Calculated properties

TiRu₂GeO₈ (space group Immm, orthorhombic) was studied in DFT (LDA) (remark: doubtful: it includes the strain energy of another functional's geometry), where its TiRu₃O₈–TiGe₃O₈ mixing energy (Immm endmembers as reference) equals 77.09 meV per atom.